DFT results

[DD-RSH-CAM] ordered In0.25Al0.75P (P-43m), tin-on-aluminum substitution (Sn_Al), chemically ordered alloy: r_min(Sn–P), charge state q = 0 = 2.56 Å, displacement of Sn from the lattice site in charge state 0 = 0.08 Å